Calculated properties

MGGAC run on CdHg2Zn2S5 (cadmium mercury zinc sulfide) (space group R3m, No. 160) finished: theoretical E_g = 1.48 eV
PBEsol+SOC run on MgIrPtZn (space group F-43m) finished: DOS near E_F (about ±0.2 eV) = 0.310 states/eV per atom
DFT-PBEsol run on Br1 I2 Mg3 P1 (space group Pm, No. 6) finished: compression modulus = 18 GPa
DFT-PBEsol run on Al3 As3 Ga2 Sb2 (space group Cm, No. 8) (remark: without LO-TO splitting) finished: maximum zone-center phonon frequency (no LO-TO splitting) = 349 1/cm
r2SCAN+rVV10 run on La2PtCuC (lanthanum platinum copper carbide) (space group P4/mmm, No. 123) finished: DOS near E_F (about ±0.2 eV) = 0.719 states/eV per atom
DFT (LDA) run on La2YO3 (space group P-3m1) finished: average volume per atom = 15.1 Å³ per atom
r2SCAN+D3(BJ) run on Cl1 N3 (space group Cmc21, No. 36), pressure: 8 GPa finished: average volume per atom = 12.6 Å³ per atom
DFT-r2SCAN run on Ga2TaNbO8 (gallium tantalum niobium oxide) (space group Cm, No. 8) finished: orientationally averaged electronic relative permittivity ε_r,∞ = 4.084, direction-averaged n(0) = 2.021
SevenNet-0 (machine-learned potential) run on Ba1 Br1 Se1 (space group Immm, No. 71) (remark: without LO-TO splitting) finished: maximum zone-center phonon frequency (no LO-TO splitting) = 269 1/cm
MACE-MPA-0 (machine-learned potential) run on Cr1 Ge1 S2 (space group R-3m, No. 166) (remark: not the ground state) finished: C44 = 17.65 GPa, polycrystalline Poisson's ratio ν (Hill average) = 0.304, longitudinal sound velocity v_l (polycrystalline) = 3.994 km/s, transverse acoustic velocity v_T in polycrystalline form = 2.119 km/s, Debye temperature Θ_D from the average sound velocity = 265.4 K
PBEsol+D3(BJ) run on CsKRb2Li4Te4 (space group I4mm), +1.5% biaxial strain in the (001) plane finished: theoretical E_g = 2.17 eV
DFT-PBEsol run on Pb2CdSnSe4 (lead cadmium tin selenide) (space group R-3m, No. 166) (remark: doubtful: the gap is so narrow that the bands may be crossed or inverted) finished: theoretical E_g = 0.09 eV